DFT results

GGA-PBEsol run on Y₄AsBiSb₂ (Cmmm) finished: volume = 27.7 Å3/atom
r2SCAN-L run on NiSnF6 (R-3), -3% uniaxial strain along [0001], other dimensions held finished: largest local magnetic moment (spin contribution) = 1.737 Bohr magnetons, E(ε) − E(0) = 4.174 meV per atom, σ_uniaxial (tensile > 0) = -3.093 GPa
r2SCAN meta-GGA run on InGa₄P₂As₃ (R3m) finished: calculated Eg (direct) = 1.030 eV
SevenNet-0 (machine-learned potential) run on Ag2GaBO4 (I-4) finished: volume = 11.7 Å3/atom